DFT results

Q: What does SevenNet-0 (machine-learned potential) give for tetragonal K3InI4 (I4/mmm) (+2% uniaxial strain along [100])?
A: The volume is 47.3 Å³ per atom.

Q: What does sX-LDA give for RbHI2 (I4/mcm)?
A: The volume is 34.4 Å³ per atom.

Task: estimate the LDA result for Ca2SeTe (R-3m).
Answer: volume 27.3 Å³ per atom

Task: estimate the PET-OMat-S (machine-learned potential) result for rhombohedral Zr2WTi3 (R-3m).
Answer: volume 18.9 Å³ per atom